Calculations on an O atom (bonded to 4 In; 3.95 Å from the defect) at an O vacancy (charge 0; the missing O was bonded to 2 In and 2 Zn; nearest metals In at 1.7 Å, Zn at 1.9 Å, In at 2.1 Å, Zn at 2.1 Å and Ga at 3.4 Å) in amorphous InGaZnO4 of low density (5.24 g/cm³) with r²SCAN (remark: not checked against measurements; a learned potential made the glass; with the core hole its sign may differ) yield an initial-state O 1s core-level binding energy shift relative to the O average in the defect-free film of -0.36 eV and an initial-state chemical shift of the O 1s XPS binding energy from the same atom's defect-free value of -0.06 eV.